Calculated properties

We ran RPBE+D3 on a (11-20) slab of CdHgS2 (about 8 Å thick ({110} on the underlying cubic axes), with Te for the outermost S) and found that its EA is 4.0 eV.
We ran DFT-PBE on the (11-20) facet of CdZnTe2 (R3m) (4.5 Å film) and found that its EA is 3.3 eV.
We ran HSE06@PBE on the (110) facet of alpha-CsCl (Pm-3m) (17.2 Å film) and found that its EA is 0.7 eV.
We ran hybrid DFT (HSE06) on a (100) slab of CsHF2 (about 9 Å thick (on the ordered crystal's own axes)) and found that its EA is 0.9 eV.
When the (11-20) facet of Y2PtPdBi2 (R3m) (4.7 Å film) is calculated with DFT-PBEsol, the EA is 3.4 eV.
We ran HSE06@PBE on the (110) facet of CaSO4 (F-43m) (12.0 Å film) and found that its EA is 2.1 eV.
We ran DFT-PBE on the (11-20) facet of InAlPAs (R3m) (8.1 Å film) and found that its EA is 3.9 eV.
We ran vdW-DF-cx on a sheet of HfSSe (P63mc) (2 layers) (remark: doubtful) and found that its EA is 5.7 eV.
When the (001) facet of AlTaO4 (C2/m) (18.6 Å film) is calculated with PBE0@PBE, the EA is 2.1 eV.
We ran PBE+D3 on a two-dimensional structure of GaSe and found that its EA is 3.8 eV.
We ran DFT-PBE on the (110) surface of Si2N2O (Cmc21) (9.4 Å film) and found that its EA is 3.0 eV.
We ran DFT-PBEsol on the (110) facet of Na2ClF (P4/mmm) (5.3 Å film) and found that its EA is 1.3 eV.
We ran DFT-PBE on the (100) facet of beta-NaFeO2-type MgSiN2 (5.3 Å film) and found that its EA is 2.6 eV.
When the (010) surface of TiGeO4 (Cmmm) (9.6 Å film) is calculated with DFT (r2SCAN), the EA is 6.6 eV.
When the (110) facet of SiO2 (I-4) (6.3 Å film) is calculated with DFT-PBE, the EA is 4.7 eV. Measurements on SiO2 (amorphous) find an electron affinity of 0.9 eV (298 K).
We ran PBE+D3(BJ) on a sheet of α-SnO (P4/nmm) (4 layers) and found that its EA is 3.9 eV. Experimentally, SnO (P4/nmm) has an electron affinity of 3.8 eV (printed film about 4 nm thick, UPS).
When the (010) facet of α-PbF2 (Pnma) (7.7 Å film) is calculated with DFT (r2SCAN), the EA is 2.0 eV.
When the (11-20) facet of Ga2AlAs3 (P3m1) (4.1 Å film) is calculated with DFT-PBEsol, the EA is 3.7 eV.
When the (11-20) facet of Hg2SSe (P3m1) (8.5 Å film) is calculated with DFT-PBEsol, the EA is 4.7 eV.
We ran DFT-PBEsol on the (11-20) facet of BaPbH6 (R-3m) (10.9 Å film) and found that its EA is 4.5 eV.
When the (11-20) facet of wurtzite GaP (P6_3mc) (3.8 Å film) is calculated with DFT (LDA), the EA is 4.1 eV. As measured, GaP (cubic, F-43m) has an electron affinity of 4 eV.
We ran PBE+D3 on the (11-20) facet of NaLaO2 (R-3m) (5.5 Å film) and found that its EA is 1.0 eV.
We ran PBE+D3(BJ) on a two-dimensional structure of Sn2S3Se (C2/m) (1 layer) (remark: doubtful) and found that its EA is 5.3 eV.
When the (0001) surface of 4H-Ge (P63/mmc) (13.4 Å film, hydrogen-capped) is calculated with HSEsol, the EA is 3.8 eV.
We ran HSE06+D3(BJ) on a (11-20) slab of ZnSiAsSb (about 8 Å thick (on the ordered crystal's own axes), with Bi for the outermost As) and found that its EA is 4.1 eV.
When a two-dimensional structure of SnBiSbTe4 (R3m) (1 layer) is calculated with HSE03 (remark: doubtful), the EA is 4.3 eV.
We ran HSE06@PBE on the (001) facet of InI (Cmcm) (4.7 Å film) and found that its EA is 3.1 eV.
When the (11-20) facet of InBNP (R3m) (10.2 Å film) is calculated with hybrid DFT (HSE06), the EA is 4.2 eV.
When a two-dimensional structure of CdHfCl6 (R3) (3 layers) is calculated with DFT (LDA) (remark: doubtful: the reference from which the result counts may be unsound), the EA is 4.7 eV.
We ran HSE06@PBE on the (010) facet of NaLiSb2Se4 (Cm) (8.6 Å film) and found that its EA is 4.3 eV.
We ran PBE+D3 on the (11-20) facet of InAlZnO4 (R3m) (8.2 Å film) and found that its EA is 4.5 eV.
When the (10-10) facet of LuF3 (P-3m1) (13.4 Å film) is calculated with DFT-PBE, the EA is 2.0 eV.